| crystal | space group | functional | result |
|---|---|---|---|
| cubic Ni3Al7 | Im-3m, No. 229 | r2SCAN | nickel 3d occupation number per atom 8.9; occupied Ni 3d band centre relative to E_F -2.56 eV; aluminum 3p occupation number per atom 2.2; occupied Al 3p band centre relative to E_F -3.90 eV |
| hexagonal Zr2RuGa3 | P6_3/mmc, No. 194 | r2SCAN | gallium 4p occupation number per atom 2.3; occupied Ga 4p band centre relative to E_F -3.70 eV |
| stannite-type copper cadmium tin selenide | - | r2SCAN | tin 5p occupation number per atom 2.0; selenium 4p occupation number per atom 4.8; occupied Se 4p band centre relative to E_F -3.64 eV |
| rhombohedral CaMg3Ni8 | R3m, No. 160 | r2SCAN | nickel 3d occupation number per atom 9.0; occupied Ni 3d band centre relative to E_F -1.85 eV |
| orthorhombic MnCr2IrO8 | Cmmm, No. 65 | r2SCAN+U | manganese 3d occupation number per atom 4.7; occupied Mn 3d band centre relative to E_F -4.90 eV; chromium 3d occupation number per atom 4.0; occupied Cr 3d band centre relative to E_F -3.08 eV; iridium 5d occupation number per atom 6.4; occupied Ir 5d band centre relative to E_F -3.96 eV |
| (NH4)2SO4 | Pnma | r2SCAN+rVV10 | oxygen 2p occupation number per atom 4.9; occupied O 2p band centre relative to the VBM -2.30 eV |
| orthorhombic Y4SnSbN | Cmcm, No. 63 | r2SCAN+rVV10 | yttrium 4d occupation number per atom 1.9; occupied Y 4d band centre relative to E_F -2.64 eV; tin 5s occupation number per atom 1.3; occupied Sn 5s band centre relative to E_F -7.76 eV; tin 5p occupation number per atom 3.3; occupied Sn 5p band centre relative to E_F -2.24 eV |
| trigonal SnGe2Se3 | P3m1, No. 156 | r2SCAN+rVV10 | tin 5s occupation number per atom 1.8; occupied Sn 5s band centre relative to the VBM -6.16 eV; tin 5p occupation number per atom 1.8; germanium 4s occupation number per atom 1.9; occupied Ge 4s band centre relative to the VBM -7.33 eV; germanium 4p occupation number per atom 2.0 |
| NaSrAuSe2 | P2/c | r2SCAN+rVV10 | gold 5d occupation number per atom 9.6; occupied Au 5d band centre relative to the VBM -3.31 eV; selenium 4p occupation number per atom 5.2; occupied Se 4p band centre relative to the VBM -1.81 eV |
| monoclinic AgHfGe2O7 | C2, No. 5 | r2SCAN | germanium 4p occupation number per atom 0.9; occupied Ge 4p band centre relative to the VBM -4.32 eV; oxygen 2p occupation number per atom 5.0; occupied O 2p band centre relative to the VBM -2.63 eV |
| triclinic C11H14N2O4 | P-1, No. 2 | r2SCAN+rVV10 | nitrogen 2p occupation number per atom 2.5; occupied N 2p band centre relative to the VBM -6.09 eV |
| V6CrSn | Pm-3 | r2SCAN | vanadium 3d occupation number per atom 4.0; occupied V 3d band centre relative to E_F -1.56 eV; chromium 3d occupation number per atom 5.0; occupied Cr 3d band centre relative to E_F -1.99 eV; tin 5s occupation number per atom 1.3; occupied Sn 5s band centre relative to E_F -8.82 eV |